Mg₃La₃Pt₂Pd (P6̄2m, #189) was studied in SCAN (remark: doubtful: it includes the strain energy of another functional's geometry), where its formation energy equals -0.98 eV/atom. L12 AgCu₃ (Pm3̄m, #221) was studied in OFR2, where its formation energy equals 0.09 eV/atom. Within RPA@r²SCAN, YNi₂Ge₂ (I4/mmm, #139) is found to have a formation energy of -0.70 eV/atom. MnFe₄PdPt₂ (Pmmm, #47) was studied in r²SCAN (remark: doubtful: it includes the strain energy of another functional's geometry), where its formation energy equals -0.20 eV/atom. Within rev-vdW-DF2, HfSnSe₂Te₂ (P3m1, #156) is found to have a formation energy of -0.62 eV/atom. Within vdW-DF3-opt2, InGeS3 (P-31m) is found to have a formation energy of -0.54 eV/atom. Mg₂ErMn₆Ni₃ (P1̄, #2) was studied in GGA-PBE, where its formation energy equals -0.03 eV/atom. Within TM, Ta₂NiSi₂ (P4/mbm, #127) is found to have a formation energy of -0.57 eV/atom. Within HSE, AuAlS₂ (P4₂/m, #84) is found to have a formation energy of -0.80 eV/atom. Within SevenNet-0 (machine-learned potential), W₂Ru₃IrCo₂ (Pmm2, #25) is found to have a formation energy of -0.10 eV/atom. HfZr₂VTe₈ (C2/m, #12) was studied in rev-vdW-DF2, where its formation energy equals -0.71 eV/atom. Within HSE, Ti₂VAu (Ama2, #40) is found to have a formation energy of -0.26 eV/atom. Within SevenNet-l3i5 (machine-learned potential), CsSrCaO6Br (R3) is found to have a formation energy of -1.27 eV/atom. Within GGA-PBEsol, CoSnH₆ (R3̄, #148) is found to have a formation energy of 0.19 eV/atom. double perovskite Ba₂CoWO₆ was studied in r²SCAN, where its formation energy equals -2.62 eV/atom. Within RPA@r²SCAN, Ca₂ScBiO₆ (Fm3̄m, #225) is found to have a formation energy of -2.50 eV/atom. Within r²SCAN, Rh₃Co₄Ag (Cm, #8) (remark: doubtful) is found to have a formation energy of 0.12 eV/atom. Al4NPAs2 (P3m1) was studied in GGA-PBEsol, where its formation energy equals -0.45 eV/atom. NiTeBr (R3m) was studied in HSE (remark: doubtful: it includes the strain energy of another functional's geometry), where its formation energy equals -0.26 eV/atom. MgHg₄S₂Se₃ (Imm2, #44) was studied in PET-MAD-S 1.6 (machine-learned potential), where its formation energy equals -0.48 eV/atom. Cd3Be2Se4Te (R3m) was studied in GGA-PBEsol, where its formation energy equals -0.46 eV/atom. Within MACE-MPA-0 (machine-learned potential), KScS2 (P63/mmc) is found to have a formation energy of -1.76 eV/atom. Within MS0, Co₄ZnGaN₂ (P6̄m2, #187) (remark: doubtful: it includes the strain energy of another functional's geometry) is found to have a formation energy of -0.02 eV/atom. LuCuP2 (P4/nmm) was studied in AM05 (remark: doubtful: it includes the strain energy of another functional's geometry), where its formation energy equals -0.90 eV/atom.